DFT results

Calculations on an In atom (neighbours O at 2.08, 2.13, 2.14, 2.41 and 2.58 Å; nearest metal Ga at 3.10 Å; 1.93 Å from the defect) with the most spin in its sphere at an O vacancy with one H 3.2 Å away (charge 0; as H on metal; the missing O was bonded to 3 In and 1 Ga; the metals nearest to the vacant site are In at 1.9 Å, Zn at 2.1 Å, In at 2.3 Å, Ga at 3.0 Å and Ga at 3.5 Å) in a-InGaZnO4 at a low density of 5.53 g/cm³ with LAK on r²SCAN geometries (remark: not checked against measurements; a learned potential made the glass; the isotropic part lacks core polarization; this form is never the stable one in HSE06) yield an A_iso(¹¹⁵In) of 3849 MHz, a ¹¹⁵In A-tensor principal value (smallest by absolute value) of 3773 MHz, a principal hyperfine parameter A_ii of ¹¹⁵In (second largest in magnitude) of 3780 MHz and a principal hyperfine parameter A_ii of ¹¹⁵In (largest in magnitude) of 3993 MHz. With r2SCAN meta-GGA, we obtain for an In atom (neighbours O at 2.06, 2.14, 2.18 and 2.24 Å; nearest metal In at 3.29 Å; 1.95 Å from the defect) with the most spin in its sphere at an O vacancy with one H 2.5 Å away (charge 0; as H on metal; the missing O was bonded to 3 In and 1 Zn; the metals nearest to the vacant site are In at 2.0 Å, In at 2.4 Å, In at 2.5 Å, In at 2.5 Å and Zn at 3.7 Å) in non-crystalline In-Zn oxide of metal composition In:Zn = 5:1 (remark: not checked against measurements; a learned potential made the glass; it may ionize in a larger cell; this method's Ga and In couplings were 30 to 70% too small in two measured radicals; the isotropic part lacks core polarization; this form is never the stable one in HSE06) an A_iso(¹¹⁵In) of 3409 MHz, a ¹¹⁵In A-tensor principal value (smallest by absolute value) of 3323 MHz, a principal hyperfine parameter A_ii of ¹¹⁵In (second largest in magnitude) of 3326 MHz and a principal hyperfine parameter A_ii of ¹¹⁵In (largest in magnitude) of 3579 MHz.